First-principles data

| crystal | space group | theory | remark | excess enthalpy over a mechanical mixture of P-6m2 MgZr6Sn and P-6m2 MgSc6Sn [meV/atom] |
|---|---|---|---|---|
| MgZr3Sc3Sn | Pm | AM05 | doubtful: it includes the strain energy of another functional's geometry | 31.43 |